cubic ScTaTcIr (space group F-43m) was studied in DFT-r2SCAN, where its ρ<sub>calc</sub> equals 13.27 g/cm^3, its E<sub>coh</sub> equals 7.10 eV/atom and its N(E<sub>F</sub>) equals 0.131 per eV per atom.
rhombohedral PbSnO<sub>3</sub> (space group R3c) was studied in DFT-PBE, where its enthalpy of formation equals -1.36 eV/atom.
TlBa2BiO6 (space group Fm-3m) was studied in DFT-PBEsol, where its enthalpy of formation equals -1.71 eV/atom.
Within r2SCAN+rVV10, rhombohedral Al<sub>2</sub>SnO(BO<sub>3</sub>)<sub>2</sub> (space group R-3) (remark: without LO-TO splitting) is found to have an ω<sub>max</sub>(Γ) of 1284 cm-1.